Simulation summary

At the transition-state theory on rev-vdW-DF2//r2SCAN+rVV10 level, the reaction C(CH3)3* → H* + CH2C(CH3)2(g) (β-hydride elimination; the group's β H atom goes to a surface Si atom that is two bonds from its site) at the two atoms of one dimer (Si-C(CH3)3 and Si-H) on otherwise bare Si(001)-(2×1) (2.36 nm² supercell) (remark: not checked against measurements; a state with two lone dangling bonds may have a lower, spin-polarized form) shows a log10 of the rate constant of crossing the barrier in s⁻¹ (400 °C) of 0.8, a log10 of the rate constant of crossing the barrier in s⁻¹ (600 °C) of 3.7, a log10 of the rate constant of crossing the barrier in s⁻¹ (800 °C) of 5.6 and a log10 of the rate constant of crossing the barrier in s⁻¹ (1000 °C) of 6.8.
According to transition-state theory on ωB97M-V//r2SCAN+rVV10 with a CCSD(T) cluster correction, the reaction O-H* + O-AlEt2* → (O)2AlEt* + C2H6 (later ligand exchange; following O-H* + AlEt3 → O-AlEt2* + C2H6; the grafted Al is bonded to one O and one OH of the surface) on a-SiO2 with 4.1 OH/nm² (1.45 nm² supercell) (remark: r2SCAN+rVV10 missed its lab check on barriers; a higher saddle may lie on the way; one patch of a glass that a learned potential made) has a log10 of the rate constant of crossing the barrier in s⁻¹ (100 °C) of 4.6, a log10 of the rate constant of crossing the barrier in s⁻¹ (200 °C) of 6.2, a log10 of the rate constant of crossing the barrier in s⁻¹ (300 °C) of 7.2 and a log10 of the rate constant of crossing the barrier in s⁻¹ (400 °C) of 8.0.
According to transition-state theory on HSE06-D3(BJ)//r2SCAN+rVV10 with a ωB97M-V cluster correction, the reaction Si2H6(g) → SiH3* + SiH3* (dissociative adsorption) at the two atoms of one dimer (bare Ge and bare Ge) on H-terminated Si0.5Ge0.5(001)-(2×1) apart from the reaction site, pseudomorphically strained to Si (−2.0%) (2.36 nm² supercell) (remark: r2SCAN+rVV10 missed its lab check on barriers; one random arrangement of the alloy) has a log10 of the rate constant of crossing the barrier in s⁻¹ (from the adsorbed state, 800 °C) of 9.6 and a log10 of the rate constant of crossing the barrier in s⁻¹ (from the adsorbed state, 1000 °C) of 9.9.